DFT results

Within VASP (PBEsol with hybrid band edges), GeO2 with 25% SnO2, doped with 10^15 cm⁻³ Ga, grown at 1000 °C with anion share 1 and 10^0 bar of hydrogen, annealed at 1000 °C (remark: hydrogen from H2 or its compound with the anion, whichever gives it the lower chemical potential) is found to have an acceptor ionization energy of 0.311 eV.
ZnSe with 11% ZnTe, doped with 10^17.3 cm⁻³ Li, grown at 800 °C with anion share 0.5 was studied in VASP (PBEsol with hybrid band edges), where its acceptor ionization energy equals 0.0779 eV, its log₁₀(solubility/cm⁻³) equals 20.40 and its solute supersaturation Δμ equals -0.587 eV.
Within HSE06 with charged-cell correction, aluminum-doped 4H-SiC with a doping concentration of 10^20.2 cm⁻³, annealed at 1200 °C after growth at 2000 °C, an anion share of 1 and a hydrogen pressure of 10^−1 bar (remark: hydrogen from H2 or its compound with the anion, whichever gives it the lower chemical potential) is found to have an acceptor ionization energy of 0.213 eV.
Within VASP (PBEsol with hybrid band edges), GeO2, doped with 10^18.3 cm⁻³ Al, grown at 1100 °C with anion share 0.9 and 10^−0.5 bar of hydrogen (remark: hydrogen from H2 or its compound with the anion, whichever gives it the lower chemical potential) is found to have an acceptor ionization energy of 0.313 eV.